MEAM (force field) gives Mn2Fe2Co3 (Cm) a wavenumber of the lowest-lying optical phonon at the Brillouin zone centre (negative if imaginary) of 62.15 cm⁻¹.

GFN1-xTB (tight binding) predicts that Ag8Ga (I4/mmm) has a wavenumber of the lowest-lying optical phonon at the Brillouin zone centre (negative if imaginary) of 66.36 cm⁻¹.

CHGNet 0.3.0 (machine-learned potential) gives ZnRuSr2O6 (#12) a wavenumber of the lowest-lying optical phonon at the Brillouin zone centre (negative if imaginary) of 61.93 cm⁻¹.

PET-OMat-S (machine-learned potential) predicts that Mn3CrZr4 (#123) has a wavenumber of the lowest-lying optical phonon at the Brillouin zone centre (negative if imaginary) of 47.94 cm⁻¹.

BEEF-vdW predicts that Ba2SBr2 (#166) has a wavenumber of the lowest-lying optical phonon at the Brillouin zone centre (negative if imaginary) of 42.85 cm⁻¹.

DFT-PBEsol predicts that Zn3Cr4Hf (#123) (remark: not the ground state) has a wavenumber of the lowest-lying optical phonon at the Brillouin zone centre (negative if imaginary) of 79.79 cm⁻¹.

DFT-PBEsol gives ZnAuNi2 (#139) a wavenumber of the lowest-lying optical phonon at the Brillouin zone centre (negative if imaginary) of 138.2 cm⁻¹.

PET-OMat-S (machine-learned potential) gives Rh7Fe (#139) a wavenumber of the lowest-lying optical phonon at the Brillouin zone centre (negative if imaginary) of 127.0 cm⁻¹.

PET-OMat-S (machine-learned potential) predicts that ZnNi4Hf (#216) has a wavenumber of the lowest-lying optical phonon at the Brillouin zone centre (negative if imaginary) of 91.46 cm⁻¹.

MACE-MPA-0 (machine-learned potential) gives Ba6K3SbAs2O3 (#12) a wavenumber of the lowest-lying optical phonon at the Brillouin zone centre (negative if imaginary) of -29.93 cm⁻¹.

DFT-PBEsol predicts that Re2SiGe (#4) has a wavenumber of the lowest-lying optical phonon at the Brillouin zone centre (negative if imaginary) of 110.6 cm⁻¹.

PET-OMAD-S (machine-learned potential) gives AlGaPSb (#115) a wavenumber of the lowest-lying optical phonon at the Brillouin zone centre (negative if imaginary) of 55.54 cm⁻¹.